DFT results

Si (silicon) | PBEsol | unit-cell parameter a: 5.432 angstrom | volumetric mass density: 2.327 g/cc | mean nearest-neighbour (NN) spacing: 2.352 angstrom | smallest separation between two non-hydrogen atoms: 2.352 angstrom [measured: a = 5.43 Å (face-centred cubic), density 2.33 g/cm³ (cubic, 298 K)]
LuAgSe2 in P212121 | r2SCAN | unit-cell parameter a: 4.147 angstrom | b lattice parameter: 6.806 angstrom | c: 13.58 angstrom | volumetric mass density: 7.640 g/cc | mean nearest-neighbour (NN) spacing: 2.734 angstrom | closest atom–atom distance: 2.706 angstrom [measured: density 7.64 g/cm³ (orthorhombic, AgErSe2 type, X-ray density)]
trigonal Sn3SiGe5C9 in P31m, Bi on the Sn site, 1 out of 6 | PBEsol | unit-cell parameter a: 5.773 angstrom | c: 8.261 angstrom | ⟨dNN⟩ (dopant site, 4-fold coordination): 2.238 angstrom | lattice volume change on a per-atom basis: 1.142 %
orthorhombic W2MoSi6 in Fmmm | r2SCAN | unit-cell parameter a: 4.541 angstrom | b lattice parameter: 7.809 angstrom | c: 13.62 angstrom